First-principles data

r²SCAN+rVV10 gives SiMe3(NMe2) adsorbed on fluorinated wurtzite ZnO(0001), with 5.6 bridging F per nm² (coverage 0.92 per nm², intact) (remark: not checked against measurements; the slab has an unscreened polarization field; a bond of the surface opens) an adsorption energy (negative if bound) of -1.54 eV.